DFT results

r2SCAN run on Pa2Rh6B in P-3m1 finished: ρ = 13.04 g/cc, decomposition energy (negative if stable) = 106 meV/atom, atomisation energy per atom = 6.60 eV per atom, Fermi-level density of states = 0.59 per eV per atom
r²SCAN+rVV10 run on K3LuI6 in C2 finished: ρ = 3.85 g/cc, decomposition energy (negative if stable) = 29 meV/atom, atomisation energy per atom = 3.21 eV per atom
r2SCAN run on ZnSO4 in I-4 finished: ρ = 2.99 g/cc, decomposition energy (negative if stable) = 15 meV/atom, atomisation energy per atom = 4.18 eV per atom [experiment: ZnSO4 (Pnma): cohesive energy = 2389 kJ/mol (standard enthalpy of atomisation at 298 K); ZnSO4 (orthorhombic, Pnma): density = 3.8 g/cm³ (298 K)]
r²SCAN+rVV10 run on 3R-Ta2CS2 in R-3m finished: ρ = 9.19 g/cc, atomisation energy per atom = 7.15 eV per atom, Fermi-level density of states = 0.13 per eV per atom
r2SCAN run on NaAgO2 in C2/m finished: ρ = 5.23 g/cc, decomposition energy (negative if stable) = 23 meV/atom, atomisation energy per atom = 3.20 eV per atom
r2SCAN run on Ti2V3P3 in P63/mcm finished: ρ = 5.30 g/cc, decomposition energy (negative if stable) = 194 meV/atom, atomisation energy per atom = 5.12 eV per atom, Fermi-level density of states = 0.54 per eV per atom
r²SCAN+rVV10 run on PtTh2NCl in P-3m1 finished: ρ = 9.71 g/cc, decomposition energy (negative if stable) = 355 meV/atom, atomisation energy per atom = 6.65 eV per atom, Fermi-level density of states = 0.38 per eV per atom
r2SCAN run on Mg3BN3 in P63/m finished: ρ = 2.96 g/cc, decomposition energy (negative if stable) = 40 meV/atom, atomisation energy per atom = 4.68 eV per atom [experiment: Mg3BN3 (hexagonal, Mg3BN3(I), low-pressure phase, P63/mmc): density = 2.39 g/cm³]